First-principles data

amorphous In-Ga-O with In:Ga = 2:1, Ga atom (bonded to 6 O; 3.67 Å from the defect) at an O vacancy holding one H (charge -1; as H on metal; the missing O was bonded to 2 In and 2 Ga; nearest metals In at 1.9 Å, Ga at 1.9 Å, Ga at 2.1 Å, In at 2.6 Å and Ga at 3.5 Å) / r2SCAN meta-GGA (remark: not checked against measurements; a learned potential made the glass; metals trap two of the electrons, and in HSE06 such forms are almost never as stable as charge +1; without the cell's charged background, about 0.2 eV higher per unit of positive charge; with the core hole its sign may differ) / Ga 1s binding energy shift in the initial-state approximation, relative to the Ga mean in the pristine film -0.31 eV / change in the atom's initial-state Ga 1s binding energy on introducing the defect 0.00 eV
inward diffusion of C at the Si-terminated ZrSi2(021) surface, axes c < a < b, 1.6 C atoms/nm², from its most stable site on the surface to that up to 2.58 Å deep / RPBE + harmonic transition-state theory on rescaled rev-vdW-DF2 geometries and vibrations (remark: not checked against measurements) / log₁₀ k (T = 200 °C, k in s⁻¹) -4.4 / log₁₀ k (T = 300 °C, k in s⁻¹) -1.4 / log₁₀ k (T = 400 °C, k in s⁻¹) 0.8
wurtzite AlN (space group P63mc), C on N's site, charge +5, C relaxed off the site, like an interstitial beside a vacancy / HSE06 (partly with r²SCAN force constants) + T-matrix (remark: not checked against measurements; the defect's scattering is probably a little low; a charged defect's resonance can depend on the cell's size; the force constants are rough) / lowest resonance frequency of phonon scattering from scattering phase shifts, sharp and broad resonances alike 5.0 THz
amorphous In-Ga-O with In:Ga = 1:2, In atom (bonded to 5 O; 2.74 Å from the defect) at an O vacancy with one H 3.4 Å away (charge +1; as H on metal; the missing O was bonded to 1 In and 3 Ga; the metals nearest to the vacant site are Ga at 1.8 Å, Ga at 2.0 Å, Ga at 2.2 Å, In at 2.7 Å and Ga at 3.3 Å) / r2SCAN meta-GGA (remark: such values missed their lab check, which had only other elements; a learned potential made the glass) / QCC C_Q for In-115 248 MHz / quadrupolar asymmetry 0.45